Ta2VMn3Sn2 (Amm2, No. 38) by PBE (remark: doubtful: it includes the strain energy of another functional's geometry) → energy of mixing from V3Mn3Sn2 and Ta3Mn3Sn2 in the P-6m2 structure 10.10 meV/atom